- SrCaSe4 (P4/nbm): LDA (remark: doubtful: the gap is so narrow that the bands may be inverted) hole mass (harmonic mean over directions) 0.380 m_e
- Ti6AlInN2 (P4/mmm): WC (remark: doubtful: it includes the strain energy of another functional's geometry) energy of formation -1.12 eV per atom